{"compound": "CH3CH(CH)NC(CH3)NCH(CH3)CH3 adsorbed on the Al/Co termination of CoAl(110)", "method": "rev-vdW-DF2", "remark": "the program warned about an electronic state", "closest C(ads)–Co(surf) contact [Å]": 1.91, "closest C(ads)–Al(surf) contact [Å]": 2.08, "closest N(ads)–Al(surf) contact [Å]": 1.97, "closest N(ads)–Co(surf) contact [Å]": 2.01, "longest intra-adsorbate C-C bond length [Å]": 1.55, "longest C–N bond in the adsorbed species [Å]": 1.51}
{"compound": "SiOC(CH3)(CHC(CH3)(O)) on the (0001) surface of cobalt", "method": "rev-vdW-DF2", "remark": "some starts fell apart, so it may be short-lived", "closest C(ads)–Co(surf) contact [Å]": 2.06, "closest O(ads)–Co(surf) contact [Å]": 2.01, "closest Si(ads)–Co(surf) contact [Å]": 2.19, "longest intra-adsorbate C-C bond length [Å]": 1.51, "longest C–O bond in the adsorbed species [Å]": 1.38, "length of the O–Si bond in the adsorbed state [Å]": 1.69}
{"compound": "CH3NCH2 adsorbed on the Co/Si termination of CoSi(100)", "method": "rev-vdW-DF2", "closest C(ads)–Co(surf) contact [Å]": 2.00, "closest N(ads)–Si(surf) contact [Å]": 1.89, "closest N(ads)–Co(surf) contact [Å]": 2.02, "longest C–H bond in the adsorbed species [Å]": 1.10, "longest C–N bond in the adsorbed species [Å]": 1.47}
{"compound": "SiIOC(CH3)(CHC(CH3)(O)) adsorbed on Co/Si-terminated CoSi2(110)", "method": "rev-vdW-DF2", "closest C(ads)–Co(surf) contact [Å]": 2.10, "closest O(ads)–Si(surf) contact [Å]": 1.72, "closest C(ads)–Si(surf) contact [Å]": 1.94, "closest Si(ads)–Co(surf) contact [Å]": 2.17, "shortest Si(adsorbate)–Si(surface) bond length [Å]": 2.42, "longest intra-adsorbate C-C bond length [Å]": 1.51}